Calculated properties

With r²SCAN with HSE06 band edges, we obtain for the Zn self-interstitial (Zn_i) in BaZn2O3 (space group #71) (at the defect's most favorable μ limit) a formation energy with Fermi level at valence band top (charge +2) of -0.77 eV. With r²SCAN with HSE06 band edges, we obtain for O-site Cl (ClO) in Ba4Zr3O10 (space group #139) (Wyckoff position 4e (0, 0, 0.21), at the chemical potential limit most favorable to the defect) (remark: further charges may be stable) a formation energy with Fermi level at valence band top (charge 0) of 1.99 eV. Calculations on Hf-site Nb (NbHf) in ordered Hf0.75Zr0.25O2 (space group #121) (at (0, 0, 0) on Wyckoff site 2a, growth optimized to form this defect) with r²SCAN with HSE06 band edges yield a formation energy with Fermi level at valence band top (charge +1) of -3.83 eV, a formation energy with Fermi level at valence band top (charge 0) of 0.40 eV and a formation energy with Fermi level at valence band top (charge -1) of 5.01 eV. With r²SCAN with HSE06 band edges, we obtain for Sb-site W (WSb) in Li3Zn2SbO6 (space group #12) (at the defect's most favorable μ limit) a formation energy with Fermi level at valence band top (charge +1) of -1.60 eV, a formation energy with Fermi level at valence band top (charge 0) of 2.04 eV and a formation energy with Fermi level at valence band top (charge -1) of 6.35 eV.